{"formula": "amorphous Ga-Zn-O with Ga:Zn = 1:1", "case": "O atom (bonded to 1 Ga and 2 Zn; 3.22 Å from the defect) at an O vacancy (charge +2; the missing O was bonded to 2 Ga and 1 Zn; nearest metals Ga at 1.8 Å, Zn at 2.5 Å, Ga at 2.6 Å, Ga at 2.7 Å and Ga at 3.4 Å)", "xc": "HSE06 on r²SCAN geometries", "remark": "such values missed their lab check; a learned potential made the glass; includes a lasting rearrangement of the glass", "quadrupole coupling C_Q of ¹⁷O [MHz]": 5.42}